compound  system  functional  remark  result
α-cristobalite SiO2(101) with 2.4 OSiMe3 and 2.4 OH per nm²  C atom (in a molecule with no bond to the surface; bonded to 2 H, O and C) of intact adsorbed EtOH, coverage 0.61 per nm²  r2SCAN on r2SCAN+rVV10 geometries  one of several forms of this termination  atoms-in-molecules (AIM) charge on C in the ground state 0.52 e; C Bader charge (core-hole state, incl. hole charge) -0.57 e; adsorbate's uptake of Bader electrons in response to core ionisation (overstates the charge transfer) 0.09
Ru(0001), with a full layer of H in fcc hollows  C atom (in C4H10AlO; bonded to 3 H and C; one of 2 alike) of reacted AlMe2(OiPr) (split into C4H10AlO (on Ru) and CH4 (with H from the slab, with no bond to the surface)), coverage 0.99 per nm²  r2SCAN on r2SCAN+rVV10 geometries  other products may be lower  atoms-in-molecules (AIM) charge on C in the ground state 0.06 e